First-principles data

Crystal & Space group & System & Functional & Calculated E$_g$ [eV] \\
\hline
ZrSSe & - & free-standing 2D crystal & HSE06@PBE & 1.72 \\
tetragonal rubidium pertechnetate (RbTcO$_4$) & I4$_1$/a, No. 88 & at a pressure of 3 GPa & HSE06 & 4.84 \\